Simulation summary

Calculations on the gas-phase protolysis RuCp2 + CH3CH2OH → Ru(CH3CH2O)Cp + CpH with ωB97X-D3(BJ) yield a Ru-O distance (new bond in the first product) of 1.85 Å, a Ru-O Mayer bond order (new bond in the first product) of 0.81, a Hirshfeld charge on the Ru in the first product of 0.34 e, a H-C distance (new bond in the second product) of 1.11 Å and a H-C Mayer bond order (new bond in the second product) of 0.92.
Calculations on the transition state of the gas-phase ligand exchange Ru(acac)2(CO)2 + Al(CH3)3 → Ru(acac)(CH3)(CO)2 + Al(acac)(CH3)2 (singlet path; acac: acetylacetonate) with ωB97X-V yield a Ru-O distance (breaking bond) of 2.12 Å, a Ru-O Mayer bond order (breaking bond) of 0.40, a Al-C distance (breaking bond) of 2.05 Å, a Al-C Mayer bond order (breaking bond) of 0.82, a Ru-C distance (forming bond) of 2.89 Å and a Ru-C Mayer bond order (forming bond) of 0.22.
With ωB97X-D3(BJ), we obtain for the reactant complex of the gas-phase protolysis Ru(acac)3 + HCl → Ru(acac)2Cl + Hacac (doublet; Hacac: acetylacetone (enol), acac: acetylacetonate) a Ru-O distance (bond that the reaction breaks) of 2.02 Å, a Ru-O Mayer bond order (bond that the reaction breaks) of 0.94, a H-Cl distance (bond that the reaction breaks) of 1.31 Å, a H-Cl Mayer bond order (bond that the reaction breaks) of 0.91, a Ru-Cl distance (bond that the reaction forms) of 4.34 Å and a Ru-Cl Mayer bond order (bond that the reaction forms) of 0.00.